Calculations on a (001) slab of iron monoboride (space group Pnma, No. 62) (4.0 Å film) with DFT (PBEsol) yield an average nearest-neighbor distance of 1.862 angstrom, a vertical distance between the film's topmost and bottommost nuclei of 2.855 angstrom and a minimum nearest-neighbour distance of 1.678 angstrom.
Calculations on a (11$\bar{2}$0) slab of B$_2$PSb (space group P3m1, No. 156) (3.5 Å film) with DFT (PBE) yield an average nearest-neighbor distance of 1.937 angstrom, a vertical distance between the film's topmost and bottommost nuclei of 2.369 angstrom and a minimum nearest-neighbour distance of 1.848 angstrom.
Calculations on a (111) film of Cu (about 8 Å thick, with Au for the outermost Cu) with DFT (PBE) yield an average nearest-neighbor distance of 2.551 angstrom, a thickness d from the bottommost to the topmost atom of 6.947 angstrom and a separation between a replacement atom and the closest atom in the rest of the thin film of 2.860 angstrom.
With r2SCAN meta-GGA, we obtain for the (110) surface of B2 RuTi (space group Pm-3m) (12.9 Å film) an average nearest-neighbor distance of 2.606 angstrom, a vertical distance between the film's topmost and bottommost nuclei of 10.89 angstrom and a minimum nearest-neighbour distance of 2.514 angstrom.
Calculations on the (11-20) surface of FeCo (space group P-6m2) (7.3 Å film) with DFT (PBEsol) (remark: doubtful) yield an average nearest-neighbor distance of 2.313 angstrom, a vertical distance between the film's topmost and bottommost nuclei of 5.881 angstrom and a minimum nearest-neighbour distance of 2.290 angstrom.
With DFT (PBE), we obtain for a (110) slab of MnCo$_2$Ni (space group Pmm2, No. 25) (8.2 Å film) an average nearest-neighbor distance of 2.425 angstrom, a vertical distance between the film's topmost and bottommost nuclei of 6.745 angstrom and a minimum nearest-neighbour distance of 2.347 angstrom.
With DFT (PBEsol), we obtain for a (010) slab of ordered CdSe$_{0.2}$Te$_{0.8}$ (space group R3m, No. 160) (9.1 Å film) an average nearest-neighbor distance of 2.709 angstrom, a vertical distance between the film's topmost and bottommost nuclei of 7.424 angstrom and a minimum nearest-neighbour distance of 2.577 angstrom.
With DFT (PBE), we obtain for a (11$\bar{2}$0) slab of LaAgO$_2$ (space group R$\bar{3}$m, No. 166) (3.8 Å film) an average nearest-neighbor distance of 2.079 angstrom, a vertical distance between the film's topmost and bottommost nuclei of 1.715 angstrom and a minimum nearest-neighbour distance of 2.025 angstrom.
Calculations on a (11$\bar{2}$0) slab of ordered CdS$_{0.5}$Se$_{0.5}$ (space group P3m1, No. 156) (8.6 Å film) with DFT (PBE) yield an average nearest-neighbor distance of 2.539 angstrom, a vertical distance between the film's topmost and bottommost nuclei of 7.017 angstrom and a minimum nearest-neighbour distance of 2.475 angstrom.
With DFT (PBE), we obtain for a (110) slab of stishovite (silicon(IV) oxide) (space group P4$_2$/mnm, No. 136) (12.0 Å film) an average nearest-neighbor distance of 1.740 angstrom, a vertical distance between the film's topmost and bottommost nuclei of 11.44 angstrom and a minimum nearest-neighbour distance of 1.679 angstrom.
With DFT (PBEsol), we obtain for the (110) surface of B2 CaCd (space group Pm-3m) (10.7 Å film) an average nearest-neighbor distance of 3.186 angstrom, a vertical distance between the film's topmost and bottommost nuclei of 8.260 angstrom and a minimum nearest-neighbour distance of 3.164 angstrom.
Calculations on a (110) slab of chalcopyrite silver gallium diselenide (8.4 Å film) with DFT (PBEsol) yield an average nearest-neighbor distance of 2.432 angstrom, a vertical distance between the film's topmost and bottommost nuclei of 7.378 angstrom and a minimum nearest-neighbour distance of 2.325 angstrom.
With DFT (PBE), we obtain for the (010) surface of Nb2VSn (space group Ama2) (3.7 Å film) an average nearest-neighbor distance of 2.561 angstrom, a vertical distance between the film's topmost and bottommost nuclei of 3.786 angstrom and a minimum nearest-neighbour distance of 2.417 angstrom.
With DFT (PBE), we obtain for a (11$\bar{2}$0) slab of SrZn$_2$Sb$_2$ (space group P$\bar{3}$m1, No. 164) (6.8 Å film) an average nearest-neighbor distance of 2.807 angstrom, a vertical distance between the film's topmost and bottommost nuclei of 4.935 angstrom and a minimum nearest-neighbour distance of 2.666 angstrom.
With DFT (PBEsol), we obtain for a (010) slab of TiW (space group Cmmm, No. 65) (9.0 Å film) an average nearest-neighbor distance of 2.657 angstrom, a vertical distance between the film's topmost and bottommost nuclei of 6.768 angstrom and a minimum nearest-neighbour distance of 2.600 angstrom.
With DFT (PBE), we obtain for a (100) slab of LaAgAl$_3$ (space group I4mm, No. 107) (8.7 Å film) an average nearest-neighbor distance of 2.756 angstrom, a vertical distance between the film's topmost and bottommost nuclei of 6.814 angstrom and a minimum nearest-neighbour distance of 2.534 angstrom.
Calculations on a 2D slab of Al$_2$PCl (space group Pmn2$_1$, No. 31) (2 layers) with PBE+D3(BJ) yield an average nearest-neighbor distance of 2.252 angstrom, a thickness d from the bottommost to the topmost atom of 19.84 angstrom and an avg. interlayer spacing of 10.99 angstrom.
Calculations on a (100) slab of TiTaGeSi$_3$ (space group C2, No. 5) (4.3 Å film) with DFT (PBE) yield an average nearest-neighbor distance of 2.536 angstrom, a vertical distance between the film's topmost and bottommost nuclei of 2.646 angstrom and a minimum nearest-neighbour distance of 2.479 angstrom.
Calculations on a (100) slab of orthorhombic zinc germanium dinitride (8.2 Å film) with DFT (PBEsol) yield an average nearest-neighbor distance of 1.834 angstrom, a vertical distance between the film's topmost and bottommost nuclei of 6.596 angstrom and a minimum nearest-neighbour distance of 1.755 angstrom.
With DFT (PBE), we obtain for a (111) thin film of indium metal (about 10 Å thick, with Mg for the outermost In) an average nearest-neighbor distance of 3.117 angstrom, a thickness d from the bottommost to the topmost atom of 7.639 angstrom and a separation between a replacement atom and the closest atom in the rest of the thin film of 3.090 angstrom.
With rev-vdW-DF2, we obtain for a 2D slab of FeBiSbTe$_4$ (space group R3m, No. 160) (2 layers) an average nearest-neighbor distance of 2.931 angstrom, a thickness d from the bottommost to the topmost atom of 24.28 angstrom and an avg. interlayer spacing of 13.59 angstrom.
With DFT (PBE), we obtain for the (001) surface of rock-salt TlBr (space group Fm-3m) (13.5 Å film) an average nearest-neighbor distance of 3.204 angstrom, a vertical distance between the film's topmost and bottommost nuclei of 10.08 angstrom and a minimum nearest-neighbour distance of 3.193 angstrom.
With DFT (PBE), we obtain for the (010) surface of NiAgAl2 (space group C2/m) (4.3 Å film) an average nearest-neighbor distance of 2.549 angstrom, a vertical distance between the film's topmost and bottommost nuclei of 2.962 angstrom and a minimum nearest-neighbour distance of 2.407 angstrom.
With DFT (PBE), we obtain for the (001) surface of B33 ZrNi (space group Cmcm) (4.1 Å film) an average nearest-neighbor distance of 2.497 angstrom, a vertical distance between the film's topmost and bottommost nuclei of 1.869 angstrom and a minimum nearest-neighbour distance of 2.497 angstrom.